## Al(hfac) adsorbed on Ru(0001), hfac: hexafluoroacetylacetonate
rev-vdW-DF2 results
remark: this method missed its lab check
formation energy with Al(s), H₂O(g), CH₄(g), HF(g) and H₂(g) as reference species: 5.72 eV